DFT results

B3LYP-D4/C-PCM with no outer waters run on monocation [Cu(C6H5O)(H2O)5]⁺ in water solution, octahedral, doublet, ligand bound by 1 phenolic O; ligand, in any protonation state: phenolate finished: largest harmonic vibrational wave number ν̃ = 3836 cm^-1
B3LYP-D4/C-PCM with no outer waters run on Co(C2O4)2(H2O)2²⁻ (aq), octahedral, quartet, ligand bound by 4 carboxyl O; ligand, in any protonation state: oxalate finished: largest harmonic vibrational wave number ν̃ = 3831 cm^-1